At the Stillinger-Weber (force field) level, ordered HgS0.5Te0.5 (I-42d) (remark: without LO-TO splitting) shows a highest phonon wavenumber at q = 0 (without LO–TO splitting) of 336 1/cm.

At the PBEsol level, Ag3AuCu2Sn2 (Amm2) (remark: without LO-TO splitting) shows a highest phonon wavenumber at q = 0 (without LO–TO splitting) of 178 1/cm.

At the PBEsol level, Au3Cr (Pm-3m) (remark: without LO-TO splitting) shows a highest phonon wavenumber at q = 0 (without LO–TO splitting) of 185 1/cm.

At the rev-vdW-DF2 level, Cs3Ag2Br (P4/mmm) (remark: without LO-TO splitting) shows a highest phonon wavenumber at q = 0 (without LO–TO splitting) of 85 1/cm.

According to PBEsol, HfSnO3 (R3m) (remark: without LO-TO splitting) has a highest phonon wavenumber at q = 0 (without LO–TO splitting) of 595 1/cm.

At the r2SCAN level, Hg4SiGe3Te4 (P3m1) (-0.75% biaxial strain in the (0001) plane) (remark: without LO-TO splitting) shows a highest phonon wavenumber at q = 0 (without LO–TO splitting) of 227 1/cm.

At the PBEsol level, ordered InAs0.2Sb0.8 (I-4m2) (remark: without LO-TO splitting) shows a highest phonon wavenumber at q = 0 (without LO–TO splitting) of 194 1/cm.

At the MACE-MPA-0 (machine-learned potential) level, SnHg2ZnTe4 (Pmm2) (remark: without LO-TO splitting) shows a highest phonon wavenumber at q = 0 (without LO–TO splitting) of 160 1/cm.